DFT results

LAK on r2SCAN geometries predicts that an In atom (bonded to 5 O at 2.06 to 2.24 Å) in amorphous InGaZnO4 of low density (5.24 g/cm³) (defect-free, quenched sample 7) (remark: such values missed their lab check, which had only other elements; a learned potential made the glass) has a quadrupole coupling C_Q of ¹¹⁵In of 236 MHz.
r2SCAN with semicore states gives an In atom (bonded to 7 O at 2.11 to 2.60 Å) in amorphous InGaO_x (In/Ga = 3/1) (quenched structure 1, no defects) (remark: such values missed their lab check, which had only other elements; a learned potential made the glass) a quadrupole coupling C_Q of ¹¹⁵In of -174 MHz.
LAK on r2SCAN geometries predicts that an In atom (bonded to 6 O; 2.87 Å from the defect) at interstitial H (charge +1; as a hydroxyl; nearest metals In at 2.7 Å, In at 2.8 Å, In at 2.9 Å, In at 3.0 Å and In at 3.1 Å) in amorphous indium gallium zinc oxide with an atomic ratio of In:Ga:Zn = 4:1:1 (remark: such values missed their lab check, which had only other elements; a learned potential made the glass; includes a lasting rearrangement of the glass) has a quadrupole coupling C_Q of ¹¹⁵In of 226 MHz.
HSE06 on r2SCAN geometries predicts that an In atom (bonded to 5 O at 2.06 to 2.24 Å) in amorphous In-Ga-Zn oxide (In:Ga:Zn = 2:1:1) (defect-free, quenched sample 7) (remark: such values missed their lab check, which had only other elements; a learned potential made the glass) has a quadrupole coupling C_Q of ¹¹⁵In of 159 MHz.
HSE06 on r2SCAN geometries predicts that an In atom (bonded to 5 O; to 6 O without the defect; 2.50 Å from the defect) at an O vacancy holding one H (charge +1; as H on metal; the missing O was bonded to 4 In; nearest metals In at 2.2 Å, In at 2.3 Å, In at 2.5 Å, In at 2.7 Å and Zn at 2.9 Å) in amorphous InZnO_x (In/Zn = 5/1) (remark: such values missed their lab check, which had only other elements; a learned potential made the glass; the sign means little, as η is near 1) has a quadrupole coupling C_Q of ¹¹⁵In of -249 MHz.
LAK on r2SCAN geometries predicts that an In atom (bonded to 5 O; 3.67 Å from the defect) at an O vacancy holding two H (charge 0; as two H on metals; the missing O was bonded to 2 Ga and 1 Zn; nearest metals Ga at 1.7 Å, Zn at 2.0 Å, Ga at 2.0 Å, Ga at 3.1 Å and In at 3.4 Å) in amorphous indium gallium zinc oxide with an atomic ratio of In:Ga:Zn = 1:3:2 (remark: such values missed their lab check, which had only other elements; a learned potential made the glass) has a quadrupole coupling C_Q of ¹¹⁵In of 226 MHz.
HSE06 on r2SCAN geometries predicts that an In atom (bonded to 6 O; 3.73 Å from the defect) at interstitial H (charge -1; as H on metal; nearest metals Zn at 1.6 Å, Zn at 1.7 Å, Ga at 3.1 Å, In at 3.3 Å and In at 3.3 Å) in amorphous In-Ga-Zn oxide (In:Ga:Zn = 3:1:2) (remark: such values missed their lab check, which had only other elements; a learned potential made the glass; usually not the lowest form at this charge; the sign means little, as η is near 1) has a quadrupole coupling C_Q of ¹¹⁵In of -161 MHz.
r2SCAN with semicore states predicts that an In atom (bonded to 5 O at 2.05 to 2.22 Å) in amorphous In-Ga-Zn oxide (In:Ga:Zn = 2:3:1) (defect-free, quenched sample 2) (remark: such values missed their lab check, which had only other elements; a learned potential made the glass) has a quadrupole coupling C_Q of ¹¹⁵In of 254 MHz.
LAK on r2SCAN geometries gives an In atom (bonded to 6 O; 2.77 Å from the defect) at interstitial H (charge -1; as a hydroxyl; nearest metals Zn at 2.4 Å, Zn at 2.5 Å, Zn at 2.6 Å, In at 2.8 Å and Zn at 3.1 Å) in amorphous indium gallium zinc oxide with an atomic ratio of In:Ga:Zn = 1:1:2 (remark: such values missed their lab check, which had only other elements; a learned potential made the glass; it may ionize in a larger cell; metals trap two of the electrons, and in HSE06 such forms are almost never as stable as charge +1) a quadrupole coupling C_Q of ¹¹⁵In of 311 MHz.
LAK on r2SCAN geometries gives an In atom (bonded to 6 O; 3.38 Å from the defect) at interstitial H (charge +1; as a hydroxyl; nearest metals In at 2.4 Å, In at 2.7 Å, In at 2.8 Å, In at 2.9 Å and In at 3.3 Å) in amorphous InZnO_x (In/Zn = 2/1) (remark: such values missed their lab check, which had only other elements; a learned potential made the glass) a quadrupole coupling C_Q of ¹¹⁵In of 322 MHz.
LAK on r2SCAN geometries predicts that an In atom (bonded to 4 O at 2.03 to 2.08 Å) in amorphous indium gallium zinc oxide with an atomic ratio of In:Ga:Zn = 5:1:6 (quenched structure 1, no defects) (remark: such values missed their lab check, which had only other elements; a learned potential made the glass) has a quadrupole coupling C_Q of ¹¹⁵In of 288 MHz.
HSE06 on r2SCAN geometries gives an In atom (bonded to 6 O at 2.09 to 2.28 Å) in amorphous indium gallium zinc oxide with an atomic ratio of In:Ga:Zn = 2:1:2 (quenched structure 3, no defects) (remark: such values missed their lab check, which had only other elements; a learned potential made the glass) a quadrupole coupling C_Q of ¹¹⁵In of -106 MHz.